Formula	System	Functional	Remark	Result
amorphous SiO2 with 1.4 free OH per nm²	etch step (*O)SiF3 + HF(g) + NH3(g) → *OH + NH3(g) + SiF4(g) (HF breaking the last Si-O back bond, with NH3 as the proton's relay; once the site has reacted with 2 HF), at the Si that starts bonded to F at 1.56, F at 1.57, F at 1.58 and O at 1.59 Å, whose 1.59 Å bond breaks, 1.45 nm² cell	rev-vdW-DF2//r²SCAN+rVV10	not checked against measurements; one patch of a glass that a learned potential made; one site of one small amorphous model; the product is barely a minimum; the surface is metastable, as it has a lower form	reaction energy (from the separated reactants to the adsorbed products, before desorption) -1.06 eV; desorption energy of both gaseous products 1.09 eV
amorphous Ga-Zn oxide (Ga:Zn = 2:1)	Zn atom (bonded to 4 O; 3.58 Å from the defect) at an O vacancy holding one H (charge +1; as H on metal; the missing O was bonded to 3 Ga; nearest metals Ga at 1.8 Å, Ga at 1.9 Å, Ga at 2.9 Å, Ga at 3.5 Å and Zn at 3.5 Å)	r2SCAN	such values missed their lab check; a learned potential made the glass	quadrupole coupling C_Q of ⁶⁷Zn -23.7 MHz; field-gradient asymmetry η 0.63
quartz-type germanium oxide	nitrogen–hafnium complex (N_O–Hf_Ge), charge +1, spin 1, about C1 symmetry, nucleus: O with 2 Ge at 1.74 Å, 3.04 Å from the atom with the most spin	r²SCAN on HSE06 geometries	-	quadrupole coupling eQVzz/h of ¹⁷O -7.14 MHz; net spin on the atom (in its Voronoi cell) 0.014 electrons
p(2×1)-O/Mo(110) (0.5 ML, threefold hollow)	Hf atom (in C12H27HfO3; bonded to 3 O, and to 2 O of the surface) of reacted Hf(OtBu)4 (split into C12H27HfO3 (on O) and C4H9O (on Mo)), 0.55 nm⁻² coverage	r²SCAN+rVV10	other products may be lower	shortest bond length Hf-O 1.91 Å; longest bond length Hf-O 1.95 Å; shortest bond length Hf-O (to the surface) 2.19 Å; longest bond length Hf-O (to the surface) 2.35 Å; height above the adsorbate-free surface's top heavy atom 1.9 Å